1. the gas-phase reaction Al(CH3CH(CH2)CH3)2(hfac) → Al(CH3CH(CH2)CH3)(hfac)(CH3) + CH3CHCH2, hfac: hexafluoroacetylacetonate: transition-state theory on PBE0-D3(BJ) with Lindemann falloff (remark: the same calculation in ωB97M-V missed its lab check on main-group rates) log10 of the rate constant in s⁻¹ at 300 °C in 100 Pa of N2 -7.0
2. InGaZnO4 with an amorphous structure, O atom (bonded to 1 Ga and 2 Zn; 3.26 Å from the defect) at an O vacancy holding one H (charge +1; as H on metal; the missing O was bonded to 2 Ga and 2 Zn; nearest metals Zn at 1.7 Å, Ga at 1.7 Å, Ga at 2.3 Å, Zn at 2.6 Å and Zn at 3.6 Å): LAK on r2SCAN geometries (remark: such values missed their lab check; a learned potential made the glass) oxygen-17 quadrupolar coupling C_Q 5.13 MHz
3. substitutional Sb on Si sites at the (110) twin boundary of MnP-type NiSi, on the Si site under the strongest compression, 1 solute/0.68 nm²: DFT (r2SCAN) (remark: not checked against measurements) segregation energy relative to a substitutional site in bulk NiSi (negative = favorable segregation) 0.16 eV
4. clean m-HfO2(001), Cl atom (in ClMoO2; bonded to Mo, and to Hf of the surface) of reacted MoO2Cl2 (split into ClMoO2 (on Hf and O) and Cl (on Hf)), areal coverage of 0.95 per square nanometer: r2SCAN+rVV10 (remark: the surface is metastable, as it has a lower form; other products may be lower) Cl–Mo bond length 2.64 angstrom, interatomic distance of the Cl-Hf bond (adsorbate to substrate) 2.55 angstrom, height above the topmost non-hydrogen atom of the adsorbate-free surface 1.1 angstrom